Relaxed structures from a DFT study of Ga on In's site next to N on O's site in In2O3 (Ia-3); on the In site with 6 O at a mean 2.19 Å

They can include metastable forms, forms that only their symmetry keeps from distorting, and reference structures, such as a clean host or a free molecule. Many lattices were held, and may come from another functional. Learned potentials proposed many of the starting structures, and made any amorphous part.

A supercell with the defect (1 Ga, 63 In, 1 N and 95 O atoms, net moment 1 μB), relaxed in HSE06:
160
Lattice="0 -10.157 -10.157 0 -10.157 10.157 -10.157 0 10.157" pbc="T T T"
In -2.184 -10.152 -7.602
O -0.944 -11.567 -6.396
O -1.408 -8.814 -6.023
In -2.526 -12.355 -5.075
O -1.407 -13.886 -4.102
O -3.656 -8.814 -4.107
O -0.994 -6.478 -3.758
O -4.099 -11.579 -3.735
O -1.325 -11.137 -3.641
In -2.196 -15.238 -2.54
In -2.879 -10.154 -2.54
In -2.212 -5.059 -2.549
In -0.003 -17.776 -2.193
In -5.079 -12.695 -2.196
In -0.041 -7.59 -2.243
O -3.738 -14.258 -1.425
O -6.421 -11.124 -1.422
O -1.325 -9.155 -1.444
O -0.978 -13.832 -1.342
O -4.1 -8.734 -1.343
O -0.972 -3.652 -1.345
O -1.422 -16.589 -0.967
O -3.653 -11.494 -0.974
O -1.435 -6.41 -0.983
In -5.077 -15.23 -0.002
In -0.002 -15.239 0.005
In -2.533 -13.037 -0.005
In -7.619 -12.348 0.001
In -5.077 -10.155 0.001
In -2.534 -7.959 0.002
In -5.078 -5.079 0.001
In -0.003 -5.081 -0.002
In -2.544 -2.879 0.002
In -0.003 0 0.003
O -1.407 -11.491 0.947
O -3.658 -16.579 0.969
O -6.5 -8.813 0.979
O -3.656 -6.423 0.973
O -1.424 -1.345 0.981
O -4.107 -13.809 1.338
O -6.05 -11.575 1.343
O -0.958 -8.739 1.324
O -4.105 -3.66 1.345
O -0.967 -18.896 1.356
O -1.344 -14.259 1.423
O -8.813 -11.123 1.423
O -3.733 -9.184 1.421
O -6.42 -6.052 1.423
O -1.341 -4.106 1.423
In -5.08 -7.621 2.203
In -2.885 -15.232 2.534
In -7.276 -10.154 2.545
In -2.186 -10.159 2.524
In -2.881 -5.08 2.541
In -5.079 -12.696 2.881
In -10.153 -7.624 2.899
In -5.075 -2.541 2.878
O -1.347 -16.206 3.648
O -4.114 -16.656 3.729
O -6.424 -14.26 3.656
O -0.97 -11.576 3.725
O -3.739 -11.123 3.653
O -8.813 -9.2 3.693
O -4.106 -6.502 3.736
O -1.34 -6.048 3.657
O -6.419 -4.114 3.661
O -3.725 -0.975 3.659
O -9.174 -13.791 3.75
O -6.055 -8.737 3.754
O -3.657 -13.892 4.104
O -6.507 -11.504 4.102
O -1.426 -8.811 4.102
O -8.738 -6.43 4.122
O -3.653 -3.735 4.111
In -2.551 -17.427 5.067
In -10.154 -15.229 5.077
In -5.086 -15.235 5.072
In -0.006 -15.225 5.065
In -7.612 -13.01 5.107
In -2.542 -12.343 5.068
In -10.13 -10.154 5.138
In -5.102 -10.169 5.092
In -0.001 -10.154 5.073
In -7.631 -7.984 5.114
In -2.543 -7.277 5.082
In -5.075 -5.084 5.081
In -7.616 -2.887 5.076
In -5.075 -0.002 5.078
O -6.507 -16.58 6.05
O -1.422 -13.88 6.044
O -3.689 -8.815 6.051
O -6.496 -6.444 6.053
O -8.619 -11.403 6.187
O -6.047 -13.819 6.419
O -4.108 -11.582 6.418
O -0.968 -6.5 6.42
O -6.05 -3.664 6.421
O -6.421 -19.346 6.499
O -3.745 -16.203 6.495
O -8.809 -14.241 6.497
O -1.347 -11.119 6.494
O -6.489 -9.256 6.543
O -9.173 -8.741 6.49
O -3.736 -6.058 6.502
O -8.816 -4.11 6.5
In -5.08 -17.775 7.273
In -10.133 -12.689 7.304
In -0.002 -12.691 7.27
In -5.105 -7.638 7.278
In -7.274 -15.235 7.619
Ga -7.865 -10.183 7.614
In -2.893 -10.158 7.617
In -7.278 -5.082 7.612
In -5.096 -12.689 7.955
O -8.814 -16.204 8.734
O -3.74 -14.256 8.736
O -6.474 -11.114 8.66
O -1.352 -9.193 8.741
O -8.84 -6.087 8.708
O -6.049 -16.66 8.815
O -9.174 -11.629 8.826
O -4.121 -8.739 8.814
O -6.04 -6.474 8.804
O -9.188 -1.418 8.813
N -8.499 -8.982 9.087
O -8.739 -18.969 9.189
O -6.495 -13.893 9.185
O -3.68 -11.5 9.185
O -6.511 -3.732 9.183
In -7.63 -12.354 10.135
In -10.121 -10.163 10.109
In -5.106 -10.158 10.137
In -7.598 -7.289 10.124
In -7.618 -17.43 10.16
In -2.544 -7.969 10.163
O -8.732 -13.903 11.131
O -6.495 -8.829 11.144
O -8.739 -3.735 11.128
O -9.185 -16.665 11.508
O -6.05 -11.59 11.476
O -9.178 -6.504 11.482
O -8.807 -11.129 11.585
O -3.733 -9.193 11.576
O -6.424 -6.059 11.565
In -10.15 -12.691 12.339
In -5.077 -7.624 12.349
In -10.155 -2.535 12.36
In -7.961 -15.241 12.7
In -7.272 -10.166 12.698
In -7.957 -5.076 12.692
In -10.156 -7.616 13.028
O -8.813 -9.182 13.814
O -9.184 -13.812 13.89
O -6.046 -8.739 13.896
O -6.492 -11.507 14.259
O -8.736 -6.416 14.257
In -7.62 -7.962 15.232
O -8.735 -11.501 16.202
O -9.188 -8.736 16.58
In -7.963 -10.155 17.774
